Simulation summary

| compound | system | theory | remark | energy change from the bare film (per HCl taken up, negative if favorable) [eV] |
|---|---|---|---|---|
| a free-standing (011) film of 8 cation layers cut from polar orthorhombic (Pca21) ZrO2 | polar axis c, with 3 HCl taken up on each face per 38 Å² cell | r2SCAN on r2SCAN+rVV10 geometries | not checked against measurements; includes the effect of the field from its faces' net charge; it may have no barrier to the lower form; rough, as the bare film leaves this phase; only metastable | -1.031 |